DFT results

Within transition-state theory on PBEsol with r²SCAN+rVV10's prefactor, Cl_1 on Al(110) (remark: the same calculation in r2SCAN+rVV10 missed its lab check on barriers) is found to have a rate per path of hopping in the second easiest direction (25 °C) of 4e+07 s⁻¹, a rate per path of hopping in the second easiest direction (100 °C) of 3.2e+08 s⁻¹, a rate per path of hopping in the second easiest direction (250 °C) of 3.5e+09 s⁻¹ and a rate per path of hopping in the second easiest direction (400 °C) of 1.3e+10 s⁻¹.